DFT results

Formula	Space group	Case	Method	Result
Mg3NiO4	I4/mmm	-	r2SCAN+U+rVV10	density 4.43 g/cm³; energy above competing phases -5 meV/atom
MgCu6Ga6	Immm	(110) surface	r2SCAN	surface energy 1.05 J/m²